Calculated properties

| crystal | system | functional | remark | ΔE‡ for 10 Å migration from the lowest-energy site [eV] |
|---|---|---|---|---|
| excess In atom in non-crystalline InGaZnO4 | +3 charge state, average over supercells | DD-PBE0 on r2SCAN geometries | not checked against measurements; a learned potential made the glass; a lower path may be missing | 3.00 |
| lithium interstitial in hydrogenated SiCN glass, 39 at.% hydrogen | 0 charge state, average over supercells | PBEsol on r2SCAN geometries | not checked against measurements; the glass is a bond-switching model; charge or spin leaves the guest in some cells | 1.23 |
| excess Al atom in non-crystalline Al3O3N | +1 charge state, average over supercells | r2SCAN+rVV10 on r2SCAN geometries | not checked against measurements; a learned potential made the glass; charge or spin leaves the guest in some cells; a lower path may be missing | 3.03 |
| excess Ru atom in non-crystalline AlN | 0 charge state, average over supercells | r2SCAN | not checked against measurements; a learned potential made the glass; charge or spin leaves the guest in some cells | 3.44 |
| isolated In atom dissolved in bond-switching-generated amorphous SiO2 of standard density | +1 charge state, average over supercells | r2SCAN+rVV10 on r2SCAN geometries | not checked against measurements; the glass is a bond-switching model | 1.01 |
| excess Cu atom in non-crystalline Hf2Si2O5N2 | +1 charge state, average over supercells | DD-PBE0 on r2SCAN geometries | not checked against measurements; a learned potential made the glass | 1.49 |
| interstitial Al impurity in hydrogenated silicon nitride dielectric (amorphous SiN:H, [H] = 20 at.%) | +1 charge state, average over supercells | r2SCAN | not checked against measurements; the glass is a bond-switching model; may be too low, as a lower state was found; a lower path may be missing; the guest binds to a flaw of the glass in some cells | 3.79 |
| excess Li atom in non-crystalline Si3N4 | +1 charge state, average over supercells | r2SCAN | not checked against measurements; a learned potential made the glass; the guest binds to a flaw of the glass in some cells | 2.19 |